interstitial H atom close to the interface of HfO2/SiO2 with Si0.5Ge0.5(001) pseudomorphically strained to Si, 0.6 Å into the amorphous SiO2 from interface 1, the upper (001) face of Si0.5Ge0.5 against SiO2, bonded to 1 Ge + 1 Si at charge +1, bonded to 1 Si at charge -1 by HSE06 (remark: one site in one model; shallow levels aren't counted; its rebonding leaves an atom further out short of a bond; its depth differs with its charge) -> thermodynamically stable charge state for EF at the Si0.5Ge0.5 valence band maximum 1 e, q (EF at Si0.5Ge0.5 CBM) -1 e